First-principles data

When the reaction [C3H7O]* + MoO2Cl2 → Cl* + [C3H7O]MoO2Cl at a full inhibitor layer of isopropanol (bound by iPrOH → C3H7O* + ½ H2; 5.0 per nm²), less one molecule per cell, on bare (100) face of TiN (1.78 nm² periodic slab model) is calculated with r2SCAN+rVV10 (remark: not checked against measurements; in the adsorbed product the ligand only bridges to the surface), the final-state energy with products adsorbed, relative to reactants at infinite separation is -1.39 eV.

We ran rev-vdW-DF2//r2SCAN+rVV10 on the reaction Ru(dmbd)(CO)2* + H2 → Ru(dmbd)(CO)(H2)* + CO on wurtzite CoO(0001) with 5.7 bridging OH per nm² (a model of cobalt's native oxide), carrying the product of Ru(dmbd)(CO)3 → Ru(dmbd)(CO)2* + CO (1.40 nm² periodic slab model) (remark: not checked against measurements; other bonds change too; this method nearly closes the oxide's gap) and found that its final-state energy with products adsorbed, relative to reactants at infinite separation is 0.46 eV, its ΔE_r for non-interacting reactants going to non-interacting products is 1.38 eV and its product desorption energy is 0.92 eV.